Computed values

Task: estimate the HSE06 result for BiSBr in #62.
Answer: theoretical band gap 2.63 eV
When it is measured, the band gap is 1.88 eV (SbSI type).

Task: estimate the r²SCAN result for Ba3(CO3)Cl4 in #62.
Answer: energy above hull 0.0 meV/atom, cohesive energy 5.23 eV/atom and density 4.07 g/cm³

Task: estimate the r²SCAN result for Ba2Nb5O9 in P4/mmm.
Answer: width of hyperbolic range 0.45 eV and mean interband ε2 from 800 to 2500 nm 10

Q: What does r²SCAN give for La2B5 in #15?
A: The volume is 14.4 Å³ per atom.

Task: estimate the r²SCAN result for La6Sn3O2 in #139.
Answer: states at the Fermi level per eV per atom of its element (La 5d) 0.66, states at the Fermi level per eV per atom of its element (La 4f) 0.080, states at the Fermi level per eV per atom of its element (Sn 5s) 0.003, states at the Fermi level per eV per atom of its element (Sn 5p) 0.22 and states at the Fermi level per eV per atom of its element (O 2p) 0.031

Q: What does r²SCAN give for Nb5Rh6Ga in #71?
A: The electrons per atom (filled shells, Ga 4p) is 2.3 and the band centre from the Fermi level (filled shells, Ga 4p) is -3.87 eV.

Task: estimate the r²SCAN+rVV10 result for Sr4BiTe3 in #221.
Answer: nearest neighbours (Sr–Bi) 3.35 Å and nearest neighbours (Sr–Te) 3.35 Å

Q: What does r²SCAN give for Ba2Pd12Si7 in P-6?
A: The permittivity at 633 nm (ε1) is -6.6 and the permittivity at 633 nm (ε2) is 17.

Task: estimate the r²SCAN result for Nb6Ru2Al in #12.
Answer: volume 16.5 Å³ per atom

Q: What does r²SCAN give for K2IrF6 in #164?
A: The mean electron effective mass is 44.00 electron masses.

Q: What does r²SCAN+rVV10 give for CsAuSe2 in P4/mbm?
A: The mean Bader charge (Cs) is 0.79 e, the mean Bader charge (Au) is 0.11 e and the mean Bader charge (Se) is -0.45 e.

Task: estimate the r²SCAN result for LaRhAsN in #129 (remark: metallic, and in good metals electrons carry most of the heat).
Answer: bulk over shear modulus 2.08, longitudinal sound speed 5.44 km/s, transverse sound speed 2.95 km/s, mean sound speed 3.29 km/s, Debye temperature 380 K and minimum lattice thermal conductivity 0.95 W/(m K)